First-principles data

Formula, Space group, System, Functional, Remark, Result, observed
orthorhombic ordered MnP0.5As0.5, Pmn21, "(100) surface plane, 9.7 Å thin film", LDA, -, total magnetic moment per atom 1.02 μB/atom, -
L12 ZrAl3, Pm-3m, "Hf_Zr, substituted fraction x = 1/8", r2SCAN, -, density of states within about 0.4 eV of the Fermi energy 0.402 states/eV per atom, -
cubic Li2O, Fm-3m, "Sb_Li, substituted fraction x = 1/16", r2SCAN+rVV10, -, energy of substitution 6.29 eV, -
monoclinic Rb2LaBiS4, P2/m, "neutral V_S (next to 2 Bi and 1 La), relative to the pure elements, supercell of 32 atoms", SOGGA, doubtful: it includes the strain energy of another functional's geometry, defect formation enthalpy ΔH_f 2.73 eV, -
Ba3Ti4O9, R-3m, "neutral Ti vacancy (site 1 of 2), 32-atom cell", HSE06, -, total spin moment per cell 4 μB; largest atomic spin magnetic moment 0.825 μB, -
orthorhombic AgNbSe3, Cmcm, -, LDA, doubtful: it includes the strain energy of another functional's geometry, E_form -0.55 eV atom⁻¹, -
Ta2AlC MAX phase, P63/mmc, "(11-20) surface, 6.1 Å film", r2SCAN, -, mean distance to the closest neighbouring atom 2.238 angstrom; distance between the top and bottom atomic planes of the slab 4.584 angstrom; shortest nearest-neighbor distance 2.046 angstrom, -
hexagonal Sc3Cu4Si2, P-62m, "(10-10) surface plane, 21.9 Å thin film", vdW-DF2, -, calculated E_gap 0.00 eV, -
tetragonal CsBr2, I4/mmm, "(110) surface plane, 10.3 Å thin film", HSE06, -, calculated E_gap 3.21 eV, -
monoclinic ordered GaAs0.5Sb0.5, Cm, "Zn_Ga (site 4 of 8), substituted fraction x = 1/24", r2SCAN, -, lattice parameter along the a axis 7.203 angstrom; cell parameter along the b axis 4.164 angstrom; lattice parameter c 27.51 angstrom; average of the 4 shortest interatomic distances from the doping site 2.529 angstrom; relative change in volume per atom -0.479 %, -
LaPd2Ga, R-3m, -, SCAN+rVV10, -, density of states within about 0.2 eV of the Fermi energy 0.503 states/eV per atom; average Fermi velocity 5.651 10⁵ m/s, -
orthorhombic Cu2AlTeSe2, Cmc21, "(110) surface plane, 11.9 Å thin film", HSE06, -, electron work function 5.64 eV, -
PbGe4O9, C2, "neutral O vacancy (site 5 of 5), 28-atom cell", r2SCAN, -, mean outward relaxation of the nearest neighbours around the defect -0.063 angstrom; largest atomic shift in the host crystal 0.327 angstrom, -
monoclinic Mg4CuIn, C2/c, "Sn_Mg (13-fold site), substituted fraction x = 1/16", PBEsol, -, density of states within about 0.4 eV of the Fermi energy 0.384 states/eV per atom, -
rhombohedral Y5N, R-3m, "(11-20) surface plane, 5.2 Å thin film", HSEsol, -, density of states within about 0.2 eV of the Fermi energy 1.220 states/eV per atom, -
θ-Al2O3, -, -, HSE12, -, calculated widest band gap in the vicinity of the Fermi level 7.248 eV; calculated gap between the highest occupied and lowest unoccupied levels 7.248 eV, band gap = 7.4 eV (θ)